| compound | space group | theory | volume [Å^3/atom] |
|---|---|---|---|
| Bi₄SOSe₂Cl₄ | #8 | r2SCAN+D3(BJ) | 27.1 |